Crystal	Space group	Functional	Fermi-level density of states [per eV per atom]
Au1 Cu1 Ti4	P4/mmm, tetragonal	r²SCAN	0.46
Fe2 In1 Ta1	Fm-3m, cubic	r²SCAN	0.36
Yb2Ni12As7	P-6	r²SCAN	0.78
S2 Se2 V3	C2/m, monoclinic	r²SCAN	0.057
S3 Sc1 Zr1	P2_1/m, monoclinic	r²SCAN	0.58
Ca1 Ir4 Si3	P4/mmm, tetragonal	r²SCAN	0.33
Ir2 Rh1 Si2	P-3m1, trigonal	r²SCAN	0.20
Hf1 Nb1 Si1	Pnma, orthorhombic	r²SCAN	0.51
YSc2Fe9	R-3m	r²SCAN	0.61
Ca1 Ge2 Mg1 Pd2	P-3m1, trigonal	r²SCAN	0.43
Ce3 Rh3 Si2	Pnma, orthorhombic	r²SCAN	1.07
Y3Sn4	Cmcm	r²SCAN	0.32
Co2 Ho1 In1	Pmma, orthorhombic	r²SCAN	0.54
Pd6Au5In	Immm	r²SCAN	0.28
Au5 H2 Rb7	Immm, orthorhombic	r²SCAN	0.31
gallium bismuthide (GaBi)	Fm-3m, cubic	r2SCAN+rVV10	0.53